1. CuNb2O8Rh (Imm2, orthorhombic): r2SCAN+rVV10 maximum on-site magnetic moment 0.88 μ_B, saturation magnetisation μ_0M_s 0.18 T, absolute value of the spin polarization at E_F 92 %, energy of the lowest non-ferromagnetic order relative to the ferromagnetic state 20.3 meV per magnetic atom
2. ClF3Pd2 (P-1, triclinic): r²SCAN maximum on-site magnetic moment 1.30 μ_B, saturation magnetisation μ_0M_s 0.00 T, energy of the lowest non-ferromagnetic order relative to the ferromagnetic state -115 meV per magnetic atom
3. Cs2AgHgF6 (P42/mnm): r²SCAN maximum on-site magnetic moment 0.52 μ_B, saturation magnetisation μ_0M_s 0.00 T, energy of the lowest non-ferromagnetic order relative to the ferromagnetic state -1 meV per magnetic atom
4. CoKNNa (Pmmm, orthorhombic): r²SCAN maximum on-site magnetic moment 1.38 μ_B, saturation magnetisation μ_0M_s 0.00 T, energy of the lowest non-ferromagnetic order relative to the ferromagnetic state -309 meV per magnetic atom
5. FeLiO2 (I-42d, tetragonal): r²SCAN maximum on-site magnetic moment 3.52 μ_B, saturation magnetisation μ_0M_s 0.00 T, energy of the lowest non-ferromagnetic order relative to the ferromagnetic state -410 meV per magnetic atom; vs measured: FeLiO2 (tetragonal, I41/amd): ordered moment 4.5 μB (for Fe, 77 K)
6. cubic CuFe2O4 (Fd-3m): r²SCAN (remark: the magnetic order is undecided) maximum on-site magnetic moment 3.83 μ_B, saturation magnetisation μ_0M_s 0.16 T, absolute value of the spin polarization at E_F 85 %, energy of the lowest non-ferromagnetic order relative to the ferromagnetic state -31 meV per magnetic atom; vs measured: saturation magnetisation 0.17 T (spinel, 293 K)
7. CuFe3Lu4O12 (P-1, triclinic): r2SCAN+U maximum on-site magnetic moment 3.93 μ_B, saturation magnetisation μ_0M_s 0.16 T, energy of the lowest non-ferromagnetic order relative to the ferromagnetic state -93 meV per magnetic atom
8. Ge5MgMn6Sc (R3m, rhombohedral): r²SCAN maximum on-site magnetic moment 3.24 μ_B, saturation magnetisation μ_0M_s 0.00 T, absolute value of the spin polarization at E_F 0.0 %, energy of the lowest non-ferromagnetic order relative to the ferromagnetic state -44 meV per magnetic atom
9. GaPt2V (I4/mmm, tetragonal): r²SCAN maximum on-site magnetic moment 1.94 μ_B, saturation magnetisation μ_0M_s 0.00 T, absolute value of the spin polarization at E_F 0.0 %, energy of the lowest non-ferromagnetic order relative to the ferromagnetic state -55 meV per magnetic atom
10. F6LiNbV (P4_2nm, tetragonal): r²SCAN maximum on-site magnetic moment 2.21 μ_B, saturation magnetisation μ_0M_s 0.53 T
11. Br6Cs2W (I4/mmm, tetragonal): r2SCAN+rVV10 maximum on-site magnetic moment 1.29 μ_B, saturation magnetisation μ_0M_s 0.00 T, energy of the lowest non-ferromagnetic order relative to the ferromagnetic state -10 meV per magnetic atom
12. CoFe3 (P4/mmm, tetragonal): r²SCAN maximum on-site magnetic moment 2.90 μ_B, saturation magnetisation μ_0M_s 2.50 T, absolute value of the spin polarization at E_F 22 %; vs measured: CoFe3 (phase not stated): saturation magnetisation 2.504 T (298 K)
13. AgCl6Cs2Mn (Fm-3m, cubic): r2SCAN+U+rVV10 maximum on-site magnetic moment 4.16 μ_B, saturation magnetisation μ_0M_s 0.18 T, absolute value of the spin polarization at E_F 100 %, energy of the lowest non-ferromagnetic order relative to the ferromagnetic state 69 meV per magnetic atom
14. CuF6Pt (P-1, triclinic): r2SCAN+rVV10 maximum on-site magnetic moment 0.77 μ_B, saturation magnetisation μ_0M_s 0.12 T, energy of the lowest non-ferromagnetic order relative to the ferromagnetic state 1 meV per magnetic atom
15. As3Sb2U3 (P2_1/m, monoclinic): r2SCAN+rVV10 maximum on-site magnetic moment 2.27 μ_B, saturation magnetisation μ_0M_s 0.17 T, absolute value of the spin polarization at E_F 42 %, energy of the lowest non-ferromagnetic order relative to the ferromagnetic state -13 meV per magnetic atom
16. K2CrH2O (Immm): r²SCAN maximum on-site magnetic moment 2.65 μ_B, saturation magnetisation μ_0M_s 0.00 T, energy of the lowest non-ferromagnetic order relative to the ferromagnetic state -161.4 meV per magnetic atom